Computed values

oxidative addition reaction Ru(CH2CHCH2)2 + H2O → RuH(CH2CHCH2)2(OH) in the gas phase
functional: PBE0-D3(BJ)//ωB97X-D3(BJ)
remark: the same calculation in ωB97M-V missed its lab check on transition metals' reaction enthalpies
ΔHr(T = 298 K): -33.3 kJ mol⁻¹

abstraction reaction SiH(CH3)3 + CH3 → Si(CH3)3 + CH4 in the gas phase
functional: PW6B95-D3(BJ)//ωB97X-D3(BJ)
ΔHr(T = 298 K): -50.3 kJ mol⁻¹

gas-phase ligand exchange Ru(acac)2(CO)2 + Al(CH3)2Cl → Ru(acac)Cl(CO)2 + Al(acac)(CH3)2, acac: acetylacetonate
functional: PBE0-D3(BJ)//ωB97X-D3(BJ)
remark: not checked against measurements
ΔHr(T = 298 K): -35.3 kJ mol⁻¹

gas-phase protolysis Ir(EtCp)(CO)2 + HI → IrI(CO)2 + EtCpH, EtCpH: 1-ethylcyclopentadiene
functional: PW6B95-D3(BJ)//ωB97X-D3(BJ)
remark: the same calculation in ωB97M-V missed its lab check on transition metals' reaction enthalpies
ΔHr(T = 298 K): 78.4 kJ mol⁻¹

the gas-phase reaction Mo(CO)5 + Si(OH)3(Si(OH)3) → Mo(Si(OH)3)2(CO)5, second reactant: a molecular model of an oxygen vacancy, which is an Si-Si bond; surface modeled: silica
functional: r2SCAN-D4//ωB97X-D3(BJ)
remark: not checked against measurements
ΔHr(T = 298 K): -86.6 kJ mol⁻¹

the gas-phase protolysis Si(CH3)3(N(CH3)2) + CH3SH → Si(CH3)3(SCH3) + HN(CH3)2
functional: PW6B95-D3(BJ)//ωB97X-D3(BJ)
ΔHr(T = 298 K): -9.3 kJ mol⁻¹

homogeneous gas reaction in which Mo(CH2CHCH2)4 and AlCl3 swap ligands to yield Mo(CH2CHCH2)3Cl and Al(CH2CHCH2)Cl2
functional: PW6B95-D3(BJ)//ωB97X-D3(BJ)
remark: not checked against measurements
ΔHr(T = 298 K): 76.4 kJ mol⁻¹

gas-phase reaction of Ti(CH3)Cl3 with HN(CH3)2 to form Ti(N(CH3)2)Cl3 by proton transfer and CH4 elimination
functional: r2SCAN-D4//ωB97X-D3(BJ)
remark: the same calculation in ωB97M-V missed its lab check on transition metals' reaction enthalpies
ΔHr(T = 298 K): -136.7 kJ mol⁻¹

reaction of Ta(NH2)F4 with NH3 to form Ta(NH2)2F3 and HF in the gas phase
functional: PBE0-D3(BJ)//ωB97X-D3(BJ)
remark: the same calculation in ωB97M-V missed its lab check on transition metals' reaction enthalpies
ΔHr(T = 298 K): 72.3 kJ mol⁻¹

oxidative addition reaction RhCl(CO)2 + PH3 → RhH(PH2)Cl(CO)2 in the gas phase
functional: PW6B95-D3(BJ)//ωB97X-D3(BJ)
remark: the same calculation in ωB97M-V missed its lab check on transition metals' reaction enthalpies; a species has a lower, rearranged form; the bond is only partly broken in the product
ΔHr(T = 298 K): -44.2 kJ mol⁻¹

the gas-phase protolysis W(OH)3Cl3 + H2O → W(OH)4Cl2 + HCl
functional: PW6B95-D3(BJ)//ωB97X-D3(BJ)
remark: the same calculation in ωB97M-V missed its lab check on transition metals' reaction enthalpies
ΔHr(T = 298 K): -0.6 kJ mol⁻¹

the gas-phase ligand exchange Cu(dmap)2 + SiH(CH3)3 → CuH(dmap) + Si(CH3)3(OCH(CH2N(CH3)2)(CH3)), dmap: 1-dimethylamino-2-propoxide
functional: r2SCAN-D4//ωB97X-D3(BJ)
remark: not checked against measurements
ΔHr(T = 298 K): 44.3 kJ mol⁻¹

homogeneous gas reaction in which SnHCl3 and SiH4 swap ligands to yield SnH2Cl2 and SiH3Cl
functional: PW6B95-D3(BJ)//ωB97X-D3(BJ)
remark: not checked against measurements
ΔHr(T = 298 K): -7.2 kJ mol⁻¹

oxidative addition reaction Rh(CH2CHCH2)(CO)2 + GeH4 → RhH(CH2CHCH2)(GeH3)(CO)2 in the gas phase
functional: CCSD(T)//ωB97X-D3(BJ)
remark: the same calculation in ωB97M-V missed its lab check on transition metals' reaction enthalpies; a species has a lower, rearranged form
ΔHr(T = 298 K): -26.5 kJ mol⁻¹

reaction of ZrHF3 with H2 to form ZrH2F2 and HF in the gas phase
functional: PBE0-D3(BJ)//ωB97X-D3(BJ)
remark: the same calculation in ωB97M-V missed its lab check on transition metals' reaction enthalpies
ΔHr(T = 298 K): 216.1 kJ mol⁻¹

Ru(cymene)(chd) + CH3 → Ru(cyclo[C(CH(CH3)2)CHCHC(CH2)CHCH])(chd) + CH4 (gas-phase abstraction), chd: 1,3-cyclohexadiene, cymene: p-cymene
functional: ωB97M-V//ωB97X-D3(BJ)
remark: this method missed its lab check on transition metals' reaction enthalpies
ΔHr(T = 298 K): -53.9 kJ mol⁻¹
ΔG_rxn (100 °C, 1 bar): -51.2 kJ mol⁻¹
ΔG_rxn (200 °C, 1 bar): -50.3 kJ mol⁻¹
ΔG_rxn (300 °C, 1 bar): -49.3 kJ mol⁻¹
ΔG_rxn (400 °C, 1 bar): -48.2 kJ mol⁻¹

the gas-phase oxidative addition Ru(Me-amd)2(CO) + SiH2Cl2 → RuH(Me-amd)2(SiHCl2)(CO), Me-amd: N,N'-dimethylacetamidinate
functional: PW6B95-D3(BJ)//ωB97X-D3(BJ)
remark: the same calculation in ωB97M-V missed its lab check on transition metals' reaction enthalpies; the bond is only partly broken in the product
ΔHr(T = 298 K): -130.2 kJ mol⁻¹

gas-phase abstraction Mo((CH3)3CN)2(N(CH3)2)2 + OH → Mo((CH3)3CN)2(CH3NCH2)(N(CH3)2) + H2O
functional: r2SCAN-D4//ωB97X-D3(BJ)
remark: the same calculation in ωB97M-V missed its lab check on transition metals' reaction enthalpies
ΔHr(T = 298 K): -130.0 kJ mol⁻¹

homogeneous gas reaction in which NiCl2 and SiH2Cl2 swap ligands to yield NiHCl and SiHCl3
functional: CCSD(T)//ωB97X-D3(BJ)
remark: not checked against measurements; a large T1 diagnostic
ΔHr(T = 298 K): 56.1 kJ mol⁻¹

abstraction reaction Nb(CH3)3Cl2 + CH3 → Nb(CH2)(CH3)2Cl2 + CH4 in the gas phase
functional: r2SCAN-D4//ωB97X-D3(BJ)
remark: the same calculation in ωB97M-V missed its lab check on transition metals' reaction enthalpies; a species has a lower, rearranged form
ΔHr(T = 298 K): -34.2 kJ mol⁻¹

the gas-phase oxidative addition Pt(CH3)2 + PH3 → PtH(CH3)2(PH2)
functional: PW6B95-D3(BJ)//ωB97X-D3(BJ)
remark: the same calculation in ωB97M-V missed its lab check on transition metals' reaction enthalpies; a species has a lower, rearranged form; strong spin-orbit coupling is left out; a species is a high-lying triplet, not what would really form
ΔHr(T = 298 K): 69.0 kJ mol⁻¹

the gas-phase oxygen transfer MoCp(CO)(NO) + N2O → MoOCp(CO)(NO) + N2
functional: r2SCAN-D4//ωB97X-D3(BJ) (ωB97X-V for some structures)
remark: the same calculation in ωB97M-V missed its lab check on transition metals' reaction enthalpies
ΔHr(T = 298 K): -267.9 kJ mol⁻¹

the gas-phase protolysis W(NH2)2F4 + NH3 → W(NH2)3F3 + HF
functional: r2SCAN-D4//ωB97X-D3(BJ)
remark: the same calculation in ωB97M-V missed its lab check on transition metals' reaction enthalpies
ΔHr(T = 298 K): 54.5 kJ mol⁻¹

homogeneous gas reaction in which Rh(CH3)Cl2 and Al(CH3)3 swap ligands to yield Rh(CH3)2Cl and Al(CH3)2Cl
functional: r2SCAN-D4//ωB97X-D3(BJ)
remark: not checked against measurements
ΔHr(T = 298 K): -96.0 kJ mol⁻¹